{"compound": "B3Li4N3Se2", "space_group": "R32", "method": "PBEsol", "thermal pressure coefficient at 300 K (PBEsol) [MPa/K]": 1.80}